formula & system & functional & remark & phonon thermal conductivity degradation (T = 300 K) [%] & thermal resistivity increment ΔW (300 K) [m K/kW] \\
\hline
4H-SiC & La-on-Si substitution (La$_\text{Si}$), 4H polytype, quasi-cubic (k) Si site, neutral, 1 unpaired electron, 1e20 defects/cm³, averaged over directions & PBEsol (partly with r2SCAN force constants) + T-matrix and Boltzmann transport & the same calculation in r2SCAN missed its lab check; leaves out scattering by the defect's spin or reorientation; from a small supercell, whose images affect the defect strongly; the force constants are rough; sensitive to a small gap between the defect's levels & 73 & 6.5 \\